formula	space group	case	method	remark	result
Sn3Ge3N8	R-3m	+1.5% biaxial strain in the (0001) plane	SevenNet-0 (machine-learned potential)	-	elastic strain energy 5.825 meV atom⁻¹; direction-averaged in-plane stress σip (positive for tension) 5.043 GPa
TiSnS4	Imma	-4.5% biaxial strain in the (001) plane	PBEsol	-	elastic strain energy 23.56 meV atom⁻¹; direction-averaged in-plane stress σip (positive for tension) -4.233 GPa
CuMnSb	I-4m2	+1% biaxial strain in the (001) plane	MACE-MPA-0 (machine-learned potential)	-	elastic strain energy 1.033 meV atom⁻¹; direction-averaged in-plane stress σip (positive for tension) 0.866 GPa
FePtPdNi	Pmmm	+2.4% biaxial strain in the (100) plane	EAM (force field)	-	elastic strain energy 2.794 meV atom⁻¹; direction-averaged in-plane stress σip (positive for tension) 1.049 GPa
AlBN2	R3m	-1% biaxial strain in the (0001) plane	PBE	-	elastic strain energy 3.100 meV atom⁻¹; direction-averaged in-plane stress σip (positive for tension) -5.825 GPa
SiGe	P3m1	+0.75% biaxial strain in the (0001) plane	PBEsol	-	elastic strain energy 1.448 meV atom⁻¹; direction-averaged in-plane stress σip (positive for tension) 1.424 GPa
Ti3VSi4	Pmmm	-2.4% uniaxial strain along [100]	PBEsol	doubtful	elastic strain energy 3.890 meV atom⁻¹
Mg2SnSiO6	R3	+3.6% uniaxial strain along [0001]	PBE	-	elastic strain energy 9.079 meV atom⁻¹; applied uniaxial stress (σ > 0 for tension) 8.041 GPa
Te-I	-	+2.4% uniaxial strain along [0001]	PBE+D3(BJ)	-	elastic strain energy 3.178 meV atom⁻¹; applied uniaxial stress (σ > 0 for tension) 1.367 GPa
Ti4AlN3 MAX phase	-	-1.2% uniaxial strain along [11-20]	PBE	-	elastic strain energy 1.787 meV atom⁻¹; applied uniaxial stress (σ > 0 for tension) -4.122 GPa
SnGeSe4	P-3m1	+2% biaxial strain in the (0001) plane, other dimensions held	r2SCAN+D3(BJ)	-	elastic strain energy 8.619 meV atom⁻¹; direction-averaged in-plane stress σip (positive for tension) 2.767 GPa
LiTaO3	C2/c	-3% biaxial strain in the (100) plane	MACE-MPA-0 (machine-learned potential)	-	elastic strain energy 9.371 meV atom⁻¹; direction-averaged in-plane stress σip (positive for tension) -4.196 GPa